optB88-vdW gives rock-salt tantalum carbide [Fm-3m] (+3% uniaxial strain along [111]) a density of states within about 0.2 eV of the Fermi level of 0.323 states/eV per atom, a mean Fermi velocity of 9.265 10⁵ m/s and a uniaxial stress, positive in tension of 13.06 GPa.
DFT-r2SCAN predicts that AuLi4 [I4/mmm] (on the lattice of AuMg4) has a density of states within about 0.2 eV of the Fermi level of 0.351 states/eV per atom.
BEEF-vdW predicts that KLaS2 [P63/mmc] has a bulk modulus of 37 GPa.
DFT (LDA) gives In4Ga3AlSb8 [P-4m2] (remark: doubtful: it includes the strain energy of another functional's geometry) a formation energy of -0.09 eV/atom.
DD-RSH-CAM gives AlB5N6 [P3m1] (at 2.5 GPa) a computed smallest direct gap of 7.213 eV.
DFT-r2SCAN predicts that K2CdGeS4 [C2] has a density of 3.014 g/cm³, a mean distance to the nearest neighbour of 2.502 Å, a lattice constant a of 9.846 Å, a lattice constant b of 8.392 Å, a lattice constant c of 7.168 Å and a β of the conventional cell of 133.2 °.
DFT-r2SCAN predicts that TaCo2B2 [I4/mmm] (-0.75% biaxial strain in the (110) plane) has a strain normal to the (110) plane of 0.391 %.
DFT-PBEsol gives BaPd2P2 [P4/mmm] (on the lattice of CaPd2P2) a resistivity at 300 K of 33.4 μΩ cm.
DFT-PBEsol predicts that K2MgGeSe2S2 [C2] has a mean electronic relative permittivity of 4.967 and a long-wavelength refractive index (mean over directions) of 2.229.
DFT-PBEsol predicts that Zn3SeS2 [Cc] has a static dielectric constant of 9.5.
DFT-r2SCAN gives Fr2AgAsCl6 [Fm-3m] (+2.4% biaxial strain in the (001) plane) (remark: without LO-TO splitting) a highest zone-center phonon of 254 cm-1.
BEEF-vdW gives Ca2Mg2AgAu3Zn2 [C2] a volume of 22.3 Å³/atom.
DFT-HSE06 gives PdAg [P-6m2] a density of states within about 0.2 eV of the Fermi level of 0.311 states/eV per atom and a mean Fermi velocity of 10.97 10⁵ m/s.
DFT-HSE06 gives Sr2As2O2Te3 [C2/m] (remark: without LO-TO splitting) a highest zone-center phonon of 675 cm-1.
DFT-PBEsol gives Fr2Na2TeSe [Imma] a volume of 37.0 Å³/atom.
DFT-r2SCAN predicts that RbVCl3 [P63/mmc] (remark: not the ground state; without LO-TO splitting) has a highest zone-center phonon of 335 cm-1.